DFT results

| Compound | Case | Functional | Remark | Result |
|---|---|---|---|---|
| C-substituted Pbca Hf0.5Zr0.5O2 (antipolar orthorhombic), C/(all cations) = 6.25% | fully relaxed, single Hf15Zr15C2O64 SQS | HSE06 on r²SCAN+rVV10 geometries | not checked against measurements | calculated band-gap energy (counting any defect levels) 5.2 eV |
| product complex for the gas-phase ligand-exchange reaction MoOF4 + Si2H6 → MoH(O)F3 + SiH3SiH2F | singlet state | r²SCAN-D4//ωB97X-D3(BJ) | not checked against measurements | relative enthalpy at 298 K (vs. separated reactants) -17.6 kJ mol⁻¹ |